## hexagonal HfSiC2 [P6_3mc, #186]
GGA-PBE results
mean electron mass: 0.33 electron masses